Simulation summary

r2SCAN run on Rh₂SrO₆ in P-31m, No. 162, (0001) surface plane, top layer half a layer of Sr, then 3 O finished: computed band gap at the surface = 0.23 eV
r2SCAN run on YSeO₃F in P2₁/m, No. 11, (001) surface plane, top layer YF, then 2 O finished: computed band gap at the surface = 3.89 eV